DFT results

Compound	Symmetry	System	Method	Result
ordered AlP0.2As0.8 (11-20)	R3m	6.0 Å film	DFT (PBE)	calculated lowest direct band-gap energy E_dir 0.371 eV
NbW2Si6	C2/m	-	DFT (PBE)	density of electronic states g(E) within roughly 0.2 eV on either side of the Fermi level 0.256 states/eV per atom